Computed values

| compound | symmetry | case | theory | result |
|---|---|---|---|---|
| Ba5Bi2Te2 | P21/c | - | r²SCAN+rVV10 | density 5.88 g cm⁻³; energy relative to competing phases 33 meV atom⁻¹; cohesive energy Ec 3.96 eV per atom |
| PdCu5Au6 | P4/mmm | - | r2SCAN | density 14.99 g cm⁻³; energy relative to competing phases 11 meV atom⁻¹; cohesive energy Ec 3.74 eV per atom; D(EF) 0.28 per eV per atom |
| Tl4UO5 | I4/m | - | r2SCAN | rigidity modulus 20 GPa; Young modulus 51 GPa |
| Cd₃Cs₂Te₄ | Ibam | substitutional Na impurity at the Cd site | the study of a defect (r²SCAN+rVV10, against HSE06's band edges, with one trapped carrier's self-interaction removed) | formation energy of the defect with the Fermi level at mid-gap, under growth conditions that favour it -0.16 eV |